Computed values

Task: estimate the r²SCAN+rVV10 result for LaTe<sub>2</sub> [Pma2, no. 28].
Answer: real part of the relative permittivity at 633 nm 5.4 and imaginary dielectric function ε<sub>2</sub>(633 nm) 5.9

Q: What does DFT-r2SCAN give for ZrRhIn [P-62m]?
A: The real part of the relative permittivity at 633 nm is 12 and the imaginary dielectric function ε<sub>2</sub>(633 nm) is 26.

Q: What does DFT-r2SCAN give for cubic Cu6TiGeS8 [F-43m]?
A: The real part of the relative permittivity at 633 nm is 6.1 and the imaginary dielectric function ε<sub>2</sub>(633 nm) is 6.4.

Q: What does DFT-r2SCAN give for Sr<sub>3</sub>Zn<sub>4</sub>Si<sub>4</sub> [Immm, no. 71]?
A: The real part of the relative permittivity at 633 nm is 11 and the imaginary dielectric function ε<sub>2</sub>(633 nm) is 12.

Q: What does DFT-r2SCAN give for Sc3AlN [Cmmm]?
A: The real part of the relative permittivity at 633 nm is 6.3 and the imaginary dielectric function ε<sub>2</sub>(633 nm) is 17.

Task: estimate the DFT-r2SCAN result for HfPdZnAl [F-43m, no. 216].
Answer: real part of the relative permittivity at 633 nm -3.2 and imaginary dielectric function ε<sub>2</sub>(633 nm) 15

Task: estimate the DFT-r2SCAN result for Ca2Ni3IrGe4 [P-4m2].
Answer: real part of the relative permittivity at 633 nm -7.0 and imaginary dielectric function ε<sub>2</sub>(633 nm) 14

Q: What does DFT-r2SCAN give for Ca<sub>3</sub>Zn<sub>3</sub>Si [C2/m, no. 12]?
A: The real part of the relative permittivity at 633 nm is -1.4 and the imaginary dielectric function ε<sub>2</sub>(633 nm) is 15.

Task: estimate the DFT-r2SCAN result for TaMn4Zn [F-43m].
Answer: real part of the relative permittivity at 633 nm -6.5 and imaginary dielectric function ε<sub>2</sub>(633 nm) 35

Task: estimate the DFT-r2SCAN result for Sr<sub>6</sub>Ag<sub>5</sub>In [Immm, no. 71].
Answer: real part of the relative permittivity at 633 nm -1.6 and imaginary dielectric function ε<sub>2</sub>(633 nm) 5.7

Q: What does DFT-r2SCAN give for Pd8Cu2S [Immm]?
A: The real part of the relative permittivity at 633 nm is -5.5 and the imaginary dielectric function ε<sub>2</sub>(633 nm) is 18.

Q: What does DFT-r2SCAN give for Pt2Ge [P4/nmm]?
A: The real part of the relative permittivity at 633 nm is -2.6 and the imaginary dielectric function ε<sub>2</sub>(633 nm) is 20.

Q: What does DFT-r2SCAN give for Sr2MgNiIn6 [P-3m1]?
A: The real part of the relative permittivity at 633 nm is -4.9 and the imaginary dielectric function ε<sub>2</sub>(633 nm) is 19.

Q: What does DFT-r2SCAN give for Hf6CoSb2 [P-62m]?
A: The real part of the relative permittivity at 633 nm is 0.74 and the imaginary dielectric function ε<sub>2</sub>(633 nm) is 19.

Q: What does DFT-r2SCAN give for tetragonal La2CoAgIn [P4/mmm]?
A: The real part of the relative permittivity at 633 nm is -4.6 and the imaginary dielectric function ε<sub>2</sub>(633 nm) is 14.

Task: estimate the DFT-r2SCAN result for PdSnAs [F-43m].
Answer: real part of the relative permittivity at 633 nm -3.7 and imaginary dielectric function ε<sub>2</sub>(633 nm) 27

Q: What does DFT-r2SCAN give for RhZn<sub>5</sub> [P-62m, no. 189]?
A: The real part of the relative permittivity at 633 nm is -8.3 and the imaginary dielectric function ε<sub>2</sub>(633 nm) is 13.

Task: estimate the DFT-r2SCAN result for Mg<sub>2</sub>CuZn<sub>2</sub> [Cmc2<sub>1</sub>, no. 36].
Answer: real part of the relative permittivity at 633 nm -25 and imaginary dielectric function ε<sub>2</sub>(633 nm) 22

Q: What does DFT-r2SCAN give for Ag<sub>2</sub>Au<sub>3</sub> [I4/mmm, no. 139]?
A: The real part of the relative permittivity at 633 nm is -15 and the imaginary dielectric function ε<sub>2</sub>(633 nm) is 2.1.

Task: estimate the DFT-r2SCAN result for Sr<sub>2</sub>Pd<sub>12</sub>Si<sub>7</sub> [P-6, no. 174].
Answer: real part of the relative permittivity at 633 nm -6.4 and imaginary dielectric function ε<sub>2</sub>(633 nm) 17

Task: estimate the DFT-r2SCAN result for Rh<sub>4</sub>Zn<sub>2</sub>GaSi [P4/mmm, no. 123].
Answer: real part of the relative permittivity at 633 nm 4.0 and imaginary dielectric function ε<sub>2</sub>(633 nm) 18

Task: estimate the DFT-r2SCAN result for NdPtGa [Pnma, no. 62].
Answer: real part of the relative permittivity at 633 nm -3.5 and imaginary dielectric function ε<sub>2</sub>(633 nm) 12

Q: What does DFT-r2SCAN give for Hf<sub>4</sub>C<sub>2</sub>SeS [P-6m2, no. 187]?
A: The real part of the relative permittivity at 633 nm is -3.2 and the imaginary dielectric function ε<sub>2</sub>(633 nm) is 13.

Q: What does DFT-r2SCAN give for Hf<sub>2</sub>InB [R-3m, no. 166]?
A: The real part of the relative permittivity at 633 nm is 5.6 and the imaginary dielectric function ε<sub>2</sub>(633 nm) is 15.